Q: What does PET-OMat-S (machine-learned potential) give for In4Al2AsSb5 in P3m1 (+2% (0001) biaxial strain)?
A: The energy relative to the unstrained cell is 7.298 meV/atom and the mean in-plane stress, positive in tension is 1.693 GPa.

Q: What does EAM (force field) give for WMo8 in I4/mmm (+2.4% (100) biaxial strain)?
A: The energy relative to the unstrained cell is 27.99 meV/atom and the mean in-plane stress, positive in tension is 11.55 GPa.

Q: What does PBEsol give for chalcopyrite magnesium silicon arsenide (+1.5% (001) biaxial strain)?
A: The energy relative to the unstrained cell is 1.922 meV/atom and the mean in-plane stress, positive in tension is 0.868 GPa.

Task: estimate the HSE06 result for BaNbP2O8 in C2/m (uniaxially strained by +2.25% along [100], zero transverse strain).
Answer: energy relative to the unstrained cell 1.885 meV/atom and uniaxial stress, positive in tension 1.832 GPa

Q: What does SevenNet-l3i5 (machine-learned potential) give for Ta4Mo in R-3m (ε_[11-20] = +0.75%, uniaxial)?
A: The energy relative to the unstrained cell is 0.239 meV/atom and the uniaxial stress, positive in tension is 0.569 GPa.

Q: What does PET-MAD-S 1.6 (machine-learned potential) give for MgO in Fm-3m (+3% shear strain between [001] and [110])?
A: The energy relative to the unstrained cell is 4.119 meV/atom and the shear stress is 4.732 GPa.

Q: What does r2SCAN give for Sc2Se2Te in Immm (+0.5% (100) biaxial strain)?
A: The energy relative to the unstrained cell is 0.387 meV/atom and the mean in-plane stress, positive in tension is 0.537 GPa.

Task: estimate the LDA result for ordered Sn0.6Ge0.4S2 in P-3m1 (-2.4% (0001) biaxial strain).
Answer: energy relative to the unstrained cell 13.00 meV/atom and mean in-plane stress, positive in tension -4.372 GPa

Q: What does PBEsol give for ordered Sc0.25Ga0.25Al0.5N in R3m (+0.75% (0001) biaxial strain)?
A: The energy relative to the unstrained cell is 1.426 meV/atom and the mean in-plane stress, positive in tension is 2.861 GPa.

Q: What does rev-vdW-DF2 give for Bi2S2Se in R-3m (uniaxially strained by +1.6% along [1-100], zero transverse strain)?
A: The energy relative to the unstrained cell is 1.903 meV/atom and the uniaxial stress, positive in tension is 1.366 GPa.

Q: What does r2SCAN give for GaAl3BAs5 in R3m (-2.25% (0001) biaxial strain)?
A: The energy relative to the unstrained cell is 12.26 meV/atom and the mean in-plane stress, positive in tension is -4.284 GPa.

Q: What does r2SCAN give for HgBe3S2Se2 in Pmm2 (-1.6% biaxial strain in the (001) plane)?
A: The energy relative to the unstrained cell is 3.580 meV/atom and the mean in-plane stress, positive in tension is -2.005 GPa.

Q: What does r2SCAN give for AuAgCl6 in P312 (shear strain of +2.25% between the [0001] and [1-100] directions)?
A: The energy relative to the unstrained cell is 0.309 meV/atom and the shear stress is 0.184 GPa.

Task: estimate the LDA result for AlSnTe3 in P-31m (+1% biaxial strain in the (0001) plane).
Answer: energy relative to the unstrained cell 1.908 meV/atom and mean in-plane stress, positive in tension 1.049 GPa

Task: estimate the PBEsol result for caesium zirconium chloride in P-3m1 (uniaxially strained by +1.5% along [1-100], zero transverse strain).
Answer: energy relative to the unstrained cell 0.575 meV/atom and uniaxial stress, positive in tension 0.396 GPa

Q: What does PET-OMAD-S (machine-learned potential) give for SnHfSiGeO7 in P1 (ε_[001] = -2.4%, uniaxial)?
A: The energy relative to the unstrained cell is 2.158 meV/atom and the uniaxial stress, positive in tension is -2.180 GPa.